Calculated properties

crystal, case, method, remark, result
α-cristobalite SiO2(101) with 4.9 single silanols per nm², "C atom (in a molecule with no bond to the surface; bonded to 2 H and 2 C; one of 5 alike) of intact adsorbed (1,5-cyclooctadiene)(ethylcyclopentadienyl)iridium, coverage 0.61 per nm²", PBEsol ΔSCF on r2SCAN+rVV10 geometries, not checked against measurements, "core-level C 1s binding-energy shift (relative to C bonded to 2 H and 2 C in gaseous Ir(EtCp)(cod), a mean over 5 such atoms) 0.01 eV"
"NO adsorbed on aminated monoclinic HfO2(001), with 3.8 bridging NH2 and 3.8 bridging OH per nm²", "coverage 0.95 per nm², intact", HSE06-D3//r2SCAN+rVV10, "not checked against measurements; the surface is metastable, as it has a lower form", binding energy to the surface (negative if bound) -0.30 eV